Simulation summary

1. USbBi (space group No. 129): SevenNet-0 (machine-learned potential) V/N 28.8 Å³/atom
2. silicon monoselenide (space group No. 8), in the unit cell of SiTe: r2SCAN+rVV10 (remark: doubtful: the gap is so narrow that the bands may be crossed or inverted) theoretical energy band gap 0.10 eV
3. BaLa₂PbO₆ (space group No. 148): B3PW91 theoretical smallest valence-to-conduction band gap at the same k-point 4.636 eV, median of the energy distribution of optical transitions 9.652 eV
4. MnGeSe4 (space group C2/m): DFT-HSE06 DOS within ~0.2 eV of EF 0.118 states/eV per atom, degree of spin polarisation around EF 47.53 %, maximum local spin moment 3.641 μ_B
5. Co₂Pd₂GaSb (space group No. 187): MACE-MPA-0 (machine-learned potential) (remark: without LO-TO splitting) highest phonon wavenumber at q = 0 (without LO–TO splitting) 239 cm^-1
6. VPd3 (space group Pm-3m), +1% biaxial strain in the (001) plane: PBEsol+SOC magnetization M 0.31 μB per atom
7. RuPt2Ni2Si5 (space group P4mm): PET-OMat-S (machine-learned potential) single-crystal elastic constant C44 8.31 GPa, ν_VRH 0.466, longitudinal acoustic velocity (polycrystalline average) 4.571 km s⁻¹, isotropic aggregate VS 1.157 km s⁻¹, elastic-constant Debye temperature TD 167.6 K
8. carbon bisulfide (space group No. 164): PET-OMAD-S (machine-learned potential) (remark: doubtful: it includes the strain energy of another functional's geometry) formation energy from the elements 1.26 eV per atom
9. CsCdCoH₆ (space group No. 149), at 3 GPa: DFT-r2SCAN V/N 12.7 Å³/atom
10. La2Ni2SnSiAs2 (space group P4mm), +1% biaxial strain in the (001) plane: DFT-r2SCAN theoretical energy band gap 0.00 eV
11. SnGeSi (space group No. 164): DFT-r2SCAN unit-cell edge length a 4.130 Å, lattice constant c 10.40 Å, ρ_calc 4.742 g/cc, average nearest-neighbor distance 2.498 Å
12. NiTi (space group No. 147), shear strain of +1.12% between the [0001] and [1-100] directions: PET-OMAD-S (machine-learned potential) E_strain 0.167 meV/atom, σ_shear 0.353 GPa
13. PdPt2Al (space group P4/mmm): SevenNet-0 (machine-learned potential) bulk modulus B0 188 GPa
14. HfVO₄ (space group No. 12), under biaxial strain of +0.8% in the (001) plane: DFT-r2SCAN maximum local spin moment 1.013 μ_B, E_strain 1.437 meV/atom, mean in-plane stress σ∥ (positive = tensile) 2.522 GPa
15. Ta₂W₉Mo (space group No. 164): LAK DOS within ~0.4 eV of EF 0.350 states/eV per atom
16. Sb2O3 (space group R-3c): DFT-PBEsol formation energy from the elements -1.22 eV per atom [observed: Sb2O3 (cubic, Fd-3m): formation enthalpy -708.8 kJ/mol, or -1.469 eV/atom (298 K)]